First-principles data

r2SCAN predicts that BAs in F-43m, cubic ([110] compression with full transverse and shear relaxation) has a min. phonon freq. (18% compressive strain, small-supercell q-points, excl. Γ acoustic modes, imaginary if < 0) of 3.84 THz. r2SCAN gives a lithium interstitial defect in α-quartz SiO2 (charge state +1, C2 symmetry) an average Li–O bond length over 4 bonds to the defect Li of 1.957 Å and a net integrated spin magnetization of 0 Bohr magnetons. TASK on r2SCAN geometries predicts that heavily selenium-doped InN (P63mc, 6.25% of the nitrogen replaced, 2.0×10²¹ dopant atoms/cm³) (neutral dopants arranged periodically, fixed undoped r2SCAN cell, without spin-orbit interaction) (remark: not checked against measurements) has a Fermi energy measured from the bottom of the conduction band for rigid filling of the undoped host bands with as many electrons of 2.061 eV and a DOS at the Fermi level in the rigid-band approximation (undoped host, same electron density) of 2.7e+21 per eV per cm³. B3LYP-D4/C-PCM with 12 explicit outer waters gives aqueous [Ce(C9H6NO)(H2O)6]²⁺ (square antiprismatic, doublet, ligand bound by 1 phenolic O and 1 ring N; ligand, in any protonation state: 8-hydroxyquinolinate) a ⟨r(Ce–O_phenolic)⟩ of 2.402 Å, a dav(Ce–N_ring) of 2.675 Å, a mean Ce–O(water) bond distance of 2.614 Å, a count of donated hydrogen bonds to outer-sphere water of 11 and a hydrogen-bond number NHB (donor: outer waters, acceptor: solute) of 8. r2SCAN gives Si on B's site next to a vacancy of N in h-BN in P63/mmc (at the measured lattice, charge +2) (remark: such values missed their lab check, which had only other elements) a B 1s binding-energy shift from the defect-free crystal in the initial-state approximation (average of 2 atoms 1.9 Å from the defect center) of 3.40 eV, a B 1s binding-energy shift from the defect-free crystal in the initial-state approximation (average of 2 atoms 2.7 Å from the defect center) of 1.78 eV, an initial-state ΔBE(B 1s) vs. defect-free crystal (single atom at r = 2.8 Å from defect center) of 2.30 eV, a B 1s binding-energy shift from the defect-free crystal in the initial-state approximation (average of 2 atoms 3.3 Å from the defect center) of 1.67 eV and an initial-state ΔBE(B 1s) vs. defect-free crystal (single atom at r = 3.4 Å from defect center) of 2.26 eV. r2SCAN + one-dimensional multiphonon theory with HSE06 coupling gives a pair made of an oxygen-site vacancy and magnesium replacing hafnium in ordered Hf0.5Zr0.5O2 in Pc, monoclinic (on the O sublattice with 2 Hf and 2 Zr neighbours, average bond length 2.19 Å, total magnetization 1 μB for q = -1 and 0 μB for q = -2, in a metastable structure at q = -1) (remark: depends on where the coupling is taken; such values missed their lab check badly, and real capture can be far faster) a σn(T = 300 K) for direct multiphonon capture of an electron at a defect of charge -1 of 6.9e-17 cm². PBEsol on r2SCAN geometries predicts that an additional tantalum atom in the amorphous Mo2C matrix (relaxed from the largest voids, site-averaged) (remark: the same calculation in r2SCAN missed its lab check; a learned potential made the glass; other atoms move most in some hops; some hops don't start from their lowest state; single hops understate the barrier to diffusion) has an energy barrier of the most facile single hop of 2.17 eV and an E_sol at the saddle point of the easiest hop, referenced to bulk Ta of 2.93 eV. r2SCAN+rVV10 predicts that the reaction O-Si(SiCl3)Cl2* + H2O → O-Si(SiCl3)Cl(OH)* + HCl (co-reactant's ligand exchange; following O-H* + Si2Cl6 → O-Si(SiCl3)Cl2* + HCl; the grafted Si is bonded to one O and two OH of the surface; SiCl3 = trichlorosilyl) on α-Al2O3(0001) hydroxylated to 15.3 bridging OH/nm² (simulation box cross-sectional area: 1.37 nm2) (remark: this method missed its lab check on barriers; the saddle may be that of another motion) has a forward barrier from the adsorbed state of 0.47 eV, a saddle-point energy relative to the reactant asymptote of -0.32 eV, a ΔE‡_rev (from an intermediate) of 0.56 eV and an overall activation energy (maximum energy increase from any state to any later state, including desorption) of 0.79 eV. TASK on r2SCAN+rVV10 geometries predicts that the Mo/o-ZrO2/Mo stack in short circuit ((001)-oriented Pca2_1 film, (110)-oriented metal) (8 cation planes thick, bcc Mo strained to fit the film, abrupt single-domain model, polarization counted from cubic fluorite, with 1/2 O removed for each outermost cation at its top interface, polarized toward the top interface) (remark: the same calculation in HSE06 missed its lab check) has a φBn at the interface where P points from the electrode into the film of 1.66 eV, an EC − EF at the interface that the polarisation points towards of 1.26 eV, a hole SBH at the interface on the tail side of the polarization vector of 3.47 eV and a hole barrier height for polarization directed toward the interface of 3.87 eV. r2SCAN with half a core hole predicts that an O atom (neighbours Zn at 1.98 Å (which has 4 O), In at 2.20 Å (6 O), In at 2.26 Å (5 O), Zn at 2.27 Å (5 O)) in amorphous In-Zn oxide (In:Zn = 2:1) (defect-free, quenched sample 4, 1 eV broadening, energy scale calibrated to ZnO's measured peak) (remark: not checked against measurements; a learned potential made the glass) has a peak absorption cross section at the oxygen K edge (1st peak out of 3) of 1.31 Mb, an O K-edge XANES peak height (absolute cross section, 2nd of 3 peaks) of 1.08 Mb and an O K-edge XANES intensity at the top of peak 3 of 3 (as a cross section) of 0.40 Mb. LAK with a full core hole on r2SCAN geometries predicts that an O atom (neighbours In at 2.06 Å (which has 6 O), In at 2.12 Å (5 O), In at 2.13 Å (6 O), In at 2.18 Å (6 O)) in amorphous 3:2:1 indium-gallium-zinc oxide (quenched, defect-free, sample ID 1, 1 eV broadening applied, energy calibrant: measured ZnO peak) (remark: such values missed their lab check; a learned potential made the glass) has an oxygen K-edge photoabsorption onset (defined by σ reaching 0.25 Mb) of 531.87 eV, an O K-edge XAS centroid (528–548 eV) of 538.70 eV, an oxygen K-edge absorption peak energy (1st of 2 peaks) of 537.3 eV and an O K-edge photoabsorption peak location (no. 2 of 2) of 540.0 eV. rev-vdW-DF2 gives the Rh(111)/double-layer graphene coincidence interface containing Co (1 solute atom/0.81 nm², supercell matching 13:16 surface cells, rotation θ = 13.9°, ε(graphene) = -1.6%, -1.6%) (remark: the same calculation in r2SCAN missed its lab check; an idealized interface, with no sites tried inside the graphene) a Rice-Wang strengthening energy per solute atom (negative if embrittling) with the solute on the graphene fracture surface of 4.24 eV. G0W0@ωB97X-D3(BJ)//ωB97X-D3(BJ) gives gaseous Al(CH2Ph)Cl2 (name: (benzyl)dichloroaluminium) (remark: not checked against measurements) a binding energy of occupied level 8, counted from the highest, with levels of like energy grouped of 12.4 eV, a binding energy of occupied level 9, counted from the highest, with levels of like energy grouped of 13.3 eV, a binding energy of occupied level 10, counted from the highest, with levels of like energy grouped of 13.3 eV, a binding energy of occupied level 11, counted from the highest, with levels of like energy grouped of 13.9 eV, a binding energy of occupied level 12, counted from the highest, with levels of like energy grouped of 14.3 eV and a binding energy of occupied level 13, counted from the highest, with levels of like energy grouped of 14.6 eV. optB88-vdW//rev-vdW-DF2 predicts that the elementary step Mo(C6H6)(CO)3* → Mo(CO)3* + C6H6* on Mo(110) at an H precoverage of 11.4 nm⁻² (slab area 1.75 × 10⁻¹⁴ cm² per cell) (remark: the same calculation in rev-vdW-DF2 missed its lab check on clean surfaces' barriers; the surface itself rearranges; only an estimate, as no saddle converged; the clean surface's value is doubtful) has an ETS(covered) − ETS(clean), both relative to the gas phase of 4.00 eV. PBEsol ΔSCF on r2SCAN+rVV10 geometries predicts that a surface Ge atom (bonded to H and 3 Ge; 0.5 Å below the adsorbate-free surface's top heavy atom; one of 2 alike) beside the adsorbed product of the step H2 → H* + H* (H2 dissociates at a bond to H) on bare Ge(100), with buckled dimers (p(2×2)) (coverage 0.78 per nm²) (remark: a 3p hole stands in for the 3d one; the product may have lower forms) has a Ge 3d5/2 binding energy (referenced to the vacuum level of the adsorbate-free surface, calibrated to one measured line) of 33.83 eV and a Ge 3d5/2 chemical shift referenced to the substrate's own Ge 3d5/2 line of 0.01 eV. r2SCAN+rVV10 predicts that the reaction O-H* + SiCl4 → O-SiCl3* + HCl (first ligand exchange) on amorphous InGaZnO4 with 6.9 × 10¹⁴ OH groups/cm² (simulation box cross-sectional area: 1.16 nm2) (remark: this method missed its lab check on barriers; a higher saddle may lie on the way; one patch of a glass that a learned potential made) has a forward barrier from the adsorbed state of 0.92 eV, a saddle-point energy relative to the reactant asymptote of -0.32 eV, a transition-state energy relative to the adsorbed products of 0.92 eV and an overall activation energy (maximum energy increase from any state to any later state, including desorption) of 0.92 eV.